{"formula": "ordered YAs₀.₇₅Sb₀.₂₅", "sg": "Cmmm, No. 65", "case": "neutral vacant Y site (Va_{Y}) (next to 4 As and 2 Sb), 32 atoms per supercell", "xc": "r2SCAN meta-GGA", "density of states within about 0.4 eV of the Fermi energy [states/eV per atom]": 0.267}
{"formula": "Fe₅Pt₄Pd", "sg": "P2/m, No. 10", "xc": "DFT (PBEsol)", "density of states within about 0.4 eV of the Fermi energy [states/eV per atom]": 0.763, "DOS spin polarization near EF [%]": -33.98, "highest spin magnetic moment among all atomic sites [μ_B]": 2.926}
{"formula": "Hf₃PdNiSi₃", "sg": "Amm2, No. 38", "case": "neutral antisite Si on the Pd sublattice (Si_{Pd}), 48 atoms per supercell", "xc": "DFT (PBEsol)", "density of states within about 0.4 eV of the Fermi energy [states/eV per atom]": 0.429}
{"formula": "MgRh₂NiC", "sg": "P4/mmm, No. 123", "case": "Co substitutional on Rh (Co_{Rh}), site fraction 1/12", "xc": "DFT (PBEsol)", "density of states within about 0.4 eV of the Fermi energy [states/eV per atom]": 0.451}
{"formula": "Sc₃InO₂", "sg": "Pmmn, No. 59", "case": "Ge substitutional on In (Ge_{In}), site fraction 1/4", "xc": "r2SCAN meta-GGA", "density of states within about 0.4 eV of the Fermi energy [states/eV per atom]": 0.356}
{"formula": "Hf₂NbVN₄", "sg": "Cm, No. 8", "case": "neutral vacant vanadium site (Va_{V}), 32 atoms per supercell", "xc": "DFT (PBEsol)", "density of states within about 0.4 eV of the Fermi energy [states/eV per atom]": 0.287}
{"formula": "TiZrCN", "sg": "R3m, No. 160", "case": "O substitutional on N (O_{N}), site fraction 1/7", "xc": "r2SCAN meta-GGA", "density of states within about 0.4 eV of the Fermi energy [states/eV per atom]": 0.294}
{"formula": "ZrZn₃", "sg": "Pm3̄m, No. 221", "case": "neutral antisite Zn on the Zr sublattice (Zn_{Zr}), 32 atoms per supercell", "xc": "r2SCAN meta-GGA", "density of states within about 0.4 eV of the Fermi energy [states/eV per atom]": 0.578}
{"formula": "Ir2Pt", "sg": "I4/mmm", "case": "Ni substituting for Pt, 1 in 9", "xc": "r²SCAN+rVV10", "density of states within about 0.4 eV of the Fermi energy [states/eV per atom]": 1.102, "DOS spin polarization near EF [%]": 0.56, "highest spin magnetic moment among all atomic sites [μ_B]": 0.935}
{"formula": "Sc₈Ag₃AuHg₂Al₂", "sg": "Cm, No. 8", "xc": "DFT (PBEsol)", "density of states within about 0.4 eV of the Fermi energy [states/eV per atom]": 0.889, "maximum phonon frequency at Γ (simulation cell) [cm⁻¹]": 291.3, "alloy formation enthalpy from the R3̄m parent compounds Sc₄Ag₂HgAl and Sc₄Au₂HgAl [meV atom⁻¹]": -1.333}
{"formula": "AuIn2", "sg": "Fm-3m", "xc": "DFT (PBEsol)", "density of states within about 0.4 eV of the Fermi energy [states/eV per atom]": 0.342}
{"formula": "Ga3Fe5N", "sg": "I4mm", "xc": "DFT (PBEsol)", "density of states within about 0.4 eV of the Fermi energy [states/eV per atom]": 0.989, "DOS spin polarization near EF [%]": -30.17, "highest spin magnetic moment among all atomic sites [μ_B]": 1.500}
{"formula": "TiTaW₄", "sg": "Cmmm, No. 65", "xc": "rev-vdW-DF2", "density of states within about 0.4 eV of the Fermi energy [states/eV per atom]": 0.708}
{"formula": "ordered YIr₂Ge₀.₅Si₁.₅", "sg": "P4̄m2, No. 115", "case": "neutral vacant Ir site (Va_{Ir}) (site 2 of 3), 30 atoms per supercell", "xc": "HSE06 hybrid DFT", "density of states within about 0.4 eV of the Fermi energy [states/eV per atom]": 0.396}
{"formula": "Sc₈C₃O", "sg": "R3̄m, No. 166", "case": "neutral C self-interstitial (Cᵢ), 48 atoms per supercell", "xc": "HISS", "density of states within about 0.4 eV of the Fermi energy [states/eV per atom]": 0.360}
{"formula": "TiPt₂Ga", "sg": "Pmmn, No. 59", "case": "neutral antisite Ga on the Ti sublattice (Ga_{Ti}), 32 atoms per supercell", "xc": "HSE06 hybrid DFT", "density of states within about 0.4 eV of the Fermi energy [states/eV per atom]": 0.387}
{"formula": "La2Zn3AlGe4", "sg": "C222", "xc": "DFT (PBEsol)", "density of states within about 0.4 eV of the Fermi energy [states/eV per atom]": 0.420}
{"formula": "Hf₄BN₃", "sg": "Pm3̄m, No. 221", "case": "neutral N self-interstitial (Nᵢ), 32 atoms per supercell", "xc": "optPBE-vdW", "density of states within about 0.4 eV of the Fermi energy [states/eV per atom]": 0.252}
{"formula": "Sr2Ga3", "sg": "Cmcm", "case": "neutral H interstitial, 50-atom cell", "xc": "HSE06 hybrid DFT", "density of states within about 0.4 eV of the Fermi energy [states/eV per atom]": 0.463}
{"formula": "Ta₅Cr", "sg": "Cmmm, No. 65", "xc": "HISS", "density of states within about 0.4 eV of the Fermi energy [states/eV per atom]": 0.846}
{"formula": "WP2", "sg": "Cmc21", "case": "Fe substituting for W, 1 in 12", "xc": "r²SCAN+rVV10", "density of states within about 0.4 eV of the Fermi energy [states/eV per atom]": 0.187, "DOS spin polarization near EF [%]": 13.84, "total spin magnetic moment of the cell [μ_B]": 1.795, "highest spin magnetic moment among all atomic sites [μ_B]": 2.049}
{"formula": "RuIrO4", "sg": "I41md", "xc": "DFT (PBEsol)", "density of states within about 0.4 eV of the Fermi energy [states/eV per atom]": 0.485, "GH [GPa]": 103.6, "VRH Young's modulus [GPa]": 277.9, "elastic constant C11 [GPa]": 533.3, "elastic constant C12 [GPa]": 71.84, "elastic constant C13 [GPa]": 212.6}
{"formula": "ZrNbTi₆Si₈", "sg": "P2/m, No. 10", "case": "neutral vacant Ti site (Va_{Ti}) (site 4 of 4), 32 atoms per supercell", "xc": "r²SCAN+SOC", "density of states within about 0.4 eV of the Fermi energy [states/eV per atom]": 0.560}
{"formula": "ordered YTe₀.₅S₀.₅", "sg": "P6₃/mmc, No. 194", "xc": "HSE06 hybrid DFT", "density of states within about 0.4 eV of the Fermi energy [states/eV per atom]": 0.262}
{"formula": "CoAgCu", "sg": "C2/m", "case": "neutral Co vacancy, 36-atom cell", "xc": "r2SCAN meta-GGA", "density of states within about 0.4 eV of the Fermi energy [states/eV per atom]": 0.508, "DOS spin polarization near EF [%]": -45.32, "total spin magnetic moment of the cell [μ_B]": 21.02, "highest spin magnetic moment among all atomic sites [μ_B]": 2.031}
{"formula": "MgAu₅As", "sg": "P4/mmm, No. 123", "xc": "DFT (PBEsol)", "density of states within about 0.4 eV of the Fermi energy [states/eV per atom]": 0.360}
{"formula": "AgIn₅", "sg": "I4/mcm, No. 140", "case": "Sn substitutional on In (Sn_{In}) (9-fold site), site fraction 1/20", "xc": "HSE06 hybrid DFT", "density of states within about 0.4 eV of the Fermi energy [states/eV per atom]": 0.383}
{"formula": "pyrite-type palladium diselenide", "xc": "HSE06 hybrid DFT", "density of states within about 0.4 eV of the Fermi energy [states/eV per atom]": 0.450}
{"formula": "Zr3RuRh2", "sg": "P-3m1", "case": "Hf substituting for Zr (next to 5 Rh and 3 Ru), 1 in 18", "xc": "MS-PBEl", "density of states within about 0.4 eV of the Fermi energy [states/eV per atom]": 0.869}
{"formula": "Sc₅As₄Se", "sg": "I4/m, No. 87", "xc": "BEEF-vdW", "density of states within about 0.4 eV of the Fermi energy [states/eV per atom]": 0.280}
{"formula": "1T-tantalum(IV) sulfide", "case": "Hf substitutional on Ta (Hf_{Ta}), site fraction 1/9", "xc": "DFT-LDA", "density of states within about 0.4 eV of the Fermi energy [states/eV per atom]": 0.454}
{"formula": "A15 niobium-germanium", "case": "Mg substitutional on Nb (Mg_{Nb}), 16.7% Mg doping", "xc": "r2SCAN meta-GGA", "density of states within about 0.4 eV of the Fermi energy [states/eV per atom]": 0.656}